Computed values

r2SCAN+rVV10 gives HgGa4P4Te [R3m] (-3.6% biaxial strain in the (0001) plane) a density of states N(E) averaged over approximately E_F ± 0.2 eV of 0.141 states/eV per atom, an energy difference ΔE with respect to the unstrained lattice of 29.84 meV atom⁻¹ and a mean biaxial stress (tension positive) of -5.946 GPa.